First-principles data

Within r2SCAN+rVV10, the etch step *Ta + *OH + HF(g) + H2O(g) → *Ta-F + H2O(g) + H2O(g) (HF turning OH into H2O, with H2O as the proton's relay) on noncrystalline Ta2O5 surface with 4.7 OH per 100 Å² (at a site with one Ta that starts bonded to O at 1.88, O at 1.89, O at 1.90, O at 1.91 and O at 2.05 Å, 1.27 nm² cell) (remark: one patch of a glass that a learned potential made; the saddle may be that of another motion; the surface is metastable, as it has a lower form) is found to have a Ta-F distance at the transition state (a bond that the reaction forms) of 2.20 Å, a O-H distance at the transition state (a bond that the reaction forms, shorter of two) of 1.29 Å, a O-H distance at the transition state (a bond that the reaction forms, longer of two) of 2.40 Å, a F-H distance at the transition state (a bond that the reaction breaks) of 1.08 Å, a O-H distance at the transition state (a bond that the reaction breaks) of 0.97 Å and a O-Ta distance at the transition state (a bond that the reaction breaks) of 1.95 Å.

A Pd_Al center in aluminum nitride AlN (charge +1, spin 1, about C3v symmetry, nucleus: Pd with 4 N at 2.00 to 2.05 Å, part of the defect and with the most spin) was studied in HSE06 hybrid DFT, where its net spin on the atom (in its Voronoi cell) equals 0.792 electrons, its net s spin on the atom (in its PAW sphere) equals -0.004 electrons, its net p spin on the atom (in its PAW sphere) equals 0.048 electrons, its net d spin on the atom (in its PAW sphere) equals 0.671 electrons and its net f spin on the atom (in its PAW sphere) equals 0.001 electrons.

Within r2SCAN meta-GGA, an H atom (neighbours Ga at 1.52 Å (which has 3 O), In at 2.30 Å (6 O); nearest O at 2.19 and 2.60 Å) at interstitial H (charge -1; as H on metal; nearest metals Ga at 1.5 Å, In at 2.3 Å, Ga at 2.3 Å, Ga at 3.5 Å and Ga at 3.5 Å) in amorphous In-Ga oxide (In:Ga = 1:5) (remark: such values missed their lab check, which had only other elements; a learned potential made the glass; usually not the lowest form at this charge; includes a lasting rearrangement of the glass) is found to have a quadrupole coupling C_Q of ²H of 0.084 MHz and a field-gradient asymmetry η of 0.23.

Within r2SCAN meta-GGA, one S atom captured by the Ni monovacancy in intermetallic Ni3Al [Pm-3m] (remark: not checked against measurements; run without spin, though r2SCAN would give the crystal moments) is found to have a log10 of the vacancies per host atom needed to trap half of the S (100 °C) of -37.6, a log10 of the vacancies per host atom needed to trap half of the S (400 °C) of -21.7 and a log10 of the vacancies per host atom needed to trap half of the S (800 °C) of -14.4.